{"formula": "AlBiO4", "sg": "Cmmm, orthorhombic", "xc": "HSE06 hybrid DFT", "volume [Å³/atom]": 11.1}